Calculated properties

Formula	Symmetry	System	Method	Result
PdNi7	Pmmm	-	DFT-PBE	volume 11.5 Å³ per atom
SbTaP2I2	P-6m2	at 0.5 GPa	DFT-PBEsol	density of states within about 0.2 eV of the Fermi level 0.435 states/eV per atom
InS4SnTa2	P-6m2, No. 187	[0001] axis strained uniaxially by +1.5%	DFT-PBEsol	volume 20.6 Å³ per atom
CSi2	P-3m1	-	LAK	density of states within about 0.2 eV of the Fermi level 0.188 states/eV per atom